First-principles data

tetragonal MnPt7 (I4/mmm), uniaxially strained by +0.75% along [001]; PET-OMat-S (machine-learned potential); mean atomic volume: 15 A^3/atom
monoclinic C18H10Te2 (P21/c); HSE06+D3(BJ) (remark: without LO-TO splitting); top zone-centre optical mode: 3227 cm-1